First-principles data

| crystal | case | method | shortest Ti(adsorbate)-Mo(surface) bond length [Å] |
|---|---|---|---|
| Ti(OMe)4 adsorbed on bare Mo(110) | non-dissociative adsorption, θ = 0.89 nm⁻² | rev-vdW-DF2 | 2.65 |